DFT results

Task: estimate the DFT-r2SCAN result for H at the Σ5 symmetric tilt grain boundary on the (310) plane with [001] tilt axis in fcc Rh (solute in its most stable interstitial site, area per solute 0.91 nm²) (remark: this method missed its lab check).
Answer: segregation energy relative to an interstitial site in bulk Rh (negative = favorable segregation) -0.36 eV